Computed values

With HSE12s, we obtain for the (10-10) surface of YRh4Ga2Al (R-3m) (3.7 Å film) (remark: doubtful: it includes the strain energy of another functional's geometry) a specific surface energy of 1.86 J m-2.
With DFT (PBEsol), we obtain for a (10-10)-oriented surface of HfAu2Al (No. 194) (slab thickness = 3.8 Å) a specific surface energy of 1.93 J m-2.